Calculations on a free-standing (111) slab of polar orthorhombic (Pca21) HfO2 with 4 cation layers (polar axis c, with 1 × (OH⁻ added on the positive face and H⁺ added on the negative face) per 45 Å² cell) with r2SCAN+rVV10 (remark: not checked against measurements) yield a mean length of the bonds from OH to its 2 coordinating metal ions at the negative polar termination of 2.19 Å and a mean Bader charge of μ_2-OH on the face at the negative end of the polarization of -0.70 e.
Calculations on a free-standing (100) slab of polar orthorhombic (Pca21) Hf0.5Zr0.5O2 with 6 cation layers (polar axis c, Hf and Zr in alternate planes, with 1 HF taken up on each face per 26 Å² cell) with r2SCAN+rVV10 (remark: not checked against measurements) yield a mean metal–OH distance for OH bonded to 2 metal atoms at the positive polar face of 2.16 Å and a mean Bader charge of μ_2-OH on the face at the positive end of the polarization of -0.68 e.
With r2SCAN+rVV10, we obtain for a free-standing (111) slab of polar orthorhombic (Pca21) ZrO2 with 3 cation layers (polar axis c, with 4 H2O taken up on each face and 1 × (H⁺ taken off on the positive face and H⁺ added on the negative face) per 46 Å² cell) (remark: not checked against measurements) a mean metal–OH distance for OH bonded to 2 metal atoms at the positive polar face of 2.24 Å, a mean Bader charge of μ_2-OH on the face at the positive end of the polarization of -0.71 e, a mean metal–OH distance for OH bonded to 3 metal atoms at the positive polar face of 2.27 Å, a mean Bader charge of μ_3-OH on the face at the positive end of the polarization of -0.70 e, an average cation–H2O bond length for 1-fold coordinated H2O on the positive polar surface of 2.33 Å and a ⟨q_Bader⟩ for H2O coordinated by 1 cation on the positive polar face of 0.01 e.